First-principles data

Crystal, Space group, Case, Functional, Remark, ¹³⁹La isotropic hyperfine coupling constant [MHz], Anisotropic HF constant b of ¹³⁹La (defined by A∥ = a + 2b) [MHz]
hexagonal La2O3, P-3m1, "Zr on La's site next to interstitial O, charge 0, spin 1/2, about Cs symmetry, nucleus: La with 8 O at 2.38 to 2.98 Å, 2.98 Å from the atom with the most spin, mean of 2 alike", HSE, this charge is never the stable one; the isotropic part lacks core polarization, -18.3, -1.32
ordered Hf0.5Zr0.5O2, "Pc, #7", "Sc–La defect pair (Sc_Hf–La_Hf), polar orthorhombic phase, Hf and Zr in alternate (001) planes, charge -1, spin 1/2, about C1 symmetry, nucleus: La with 8 O at 2.30 to 2.94 Å, part of the defect, 2.31 Å from the atom with the most spin", HSE, this charge is never the stable one; the isotropic part lacks core polarization, 133, 46.2
monoclinic HfO2, P21/c, "F on O's site next to La on Hf's site, charge -1, spin 1/2, on the O site with 3 Hf at a mean 2.08 Å, about C1 symmetry, nucleus: La with 6 O at 2.22 to 2.43 Å and 1 F at 2.34 Å, part of the defect, 4.23 Å from the atom with the most spin", DD-PBE0 on HSE06 geometries, hardly checked against measurements for such a metal; this charge is never the stable one; the isotropic part lacks core polarization, -0.39, 0.15
HfSiO4, "I41/amd, #141", "La–La defect pair (La_Hf–La_Hf), charge -1, spin 1/2, about C2h symmetry, nucleus: La with 8 O at 2.27 to 2.50 Å, part of the defect, 2.33 Å from the atom with the most spin, mean of 2 alike", r2SCAN on HSE06 geometries, the isotropic part lacks core polarization, 3.01, 49.0
sapphire (Al2O3), -, "La–C defect pair (La_Al–C_Al), charge -2, spin 1/2, about C1 symmetry, nucleus: La with 10 O at 2.13 to 3.09 Å and 1 C at 2.78 Å, part of the defect, 2.78 Å from the atom with the most spin", DD-PBE0 on HSE06 geometries, the isotropic part lacks core polarization, -9.44, 1.87